Calculations on the aqueous conversion of [Zr(CHO2)(OH)3(H2O)2] (distorted octahedral, singlet, ligand bound by 1 carboxyl O) to [Zr(CHO2)(OH)3(H2O)3] (pentagonal bipyramidal, singlet, ligand bound by 1 carboxyl O) (balanced by liquid water; ligand, in any protonation state: formate) with r2SCAN-D4/SMD//B3LYP-D4 with no outer waters (remark: not checked against measurements) yield a standard Gibbs energy difference (products − reactants) at 25 °C of 28.5 kJ/mol.